Q: What does r2SCAN+rVV10 give for Cs2Pa2Se5 [Cmce, No. 64]?
A: The dNN(Pa–Se) is 2.88 Å and the dNN(Cs–Se) is 3.55 Å.

Task: estimate the r2SCAN+rVV10 result for Cs2CePu2Se6 [C2/m].
Answer: dNN(Ce–Se) 2.88 Å, dNN(Pu–Se) 2.91 Å and dNN(Cs–Se) 3.62 Å

Task: estimate the r²SCAN result for Li4Y3USe8 [R-3m, No. 166].
Answer: dNN(Li–Se) 2.82 Å, dNN(Y–Se) 2.87 Å and dNN(U–Se) 2.93 Å

Q: What does r2SCAN+rVV10 give for C12H12N4O7 [P21]?
A: The distance between nearest carbon atoms is 1.37 Å.

Q: What does r²SCAN give for MnPd4Al3 [R-3m, No. 166]?
A: The dNN(Pd–Al) is 2.59 Å and the dNN(Mn–Pd) is 2.68 Å.

Task: estimate the r2SCAN+rVV10 result for MgCr2Te4 [Fd-3m].
Answer: dNN(Cr–Te) 2.76 Å and dNN(Mg–Te) 2.76 Å

Q: What does r2SCAN+rVV10 give for C9H4I2OS2 [P21/c, No. 14]?
A: The dNN(C–H) is 1.08 Å, the dNN(C–O) is 1.23 Å, the distance between nearest carbon atoms is 1.36 Å, the dNN(C–S) is 1.71 Å and the dNN(C–I) is 2.07 Å.

Q: What does r²SCAN give for Ce4PaO10 [I4/m, No. 87]?
A: The dNN(Pa–O) is 2.30 Å and the dNN(Ce–O) is 2.35 Å.

Task: estimate the r²SCAN result for scandium monophosphide [P63/mmc, No. 194].
Answer: dNN(Sc–P) 2.65 Å

Q: What does r²SCAN give for CoNi2CuN [P4/mmm, No. 123]?
A: The dNN(Co–N) is 1.85 Å, the dNN(Ni–N) is 1.86 Å and the dNN(Ni–Cu) is 2.62 Å.

Q: What does r²SCAN give for CePd2Ga3 [P6/mmm]?
A: The dNN(Pd–Ga) is 2.65 Å and the dNN(Ce–Pd) is 3.11 Å.

Q: What does r2SCAN+rVV10 give for Y5Bi3 [Pnma, No. 62]?
A: The dNN(Y–Bi) is 3.07 Å.

Q: What does r²SCAN give for Cs2AlHF4 [P4/mmm, No. 123]?
A: The dNN(Al–F) is 1.79 Å, the dNN(Al–H) is 1.89 Å and the dNN(Cs–F) is 3.06 Å.

Q: What does r²SCAN give for Ni3RhSe6 [R3]?
A: The dNN(Ni–Se) is 2.40 Å and the dNN(Rh–Se) is 2.46 Å.

Task: estimate the r2SCAN+rVV10 result for BaSnSiS4 [P21/m, No. 11].
Answer: dNN(Si–S) 2.11 Å, dNN(Sn–S) 2.67 Å and dNN(Ba–S) 3.14 Å

Task: estimate the r²SCAN result for Ca8Rh2Ag [Cm, No. 8].
Answer: dNN(Ca–Rh) 2.89 Å and dNN(Ca–Ag) 3.16 Å